Computed values

* AgBiSCl2 (Cmcm): r2SCAN shifted to the HSE06 gap+SOC calculated absorption onset energy minus bandgap 0.38 eV, direct absorption onset at α = 10 μm⁻¹ 2.54 eV, linear absorption coefficient (direct transitions, 589 nm) 2.3 per μm, ideal PCE at 0.5 μm absorber thickness (direct transitions only) 20.8 %
* InSn2Sb (I-42d): r2SCAN+rVV10 small-sphere absorption in water over the 400–700 nm range 10 μm²/μm³, small-sphere absorption in water over the 700–1350 nm range 4.1 μm²/μm³
* Cu$_2$O(SeO$_4$) (C2/c): r2SCAN+U average Bader volume of Cu 9.8 Å3, average Bader volume of Se 8.0 Å3, average Bader volume of O 13.1 Å3
* CaLa$_2$As$_3$ (P-3m1): r2SCAN+rVV10 mean imaginary part of the interband dielectric function from 800 to 2500 nm 12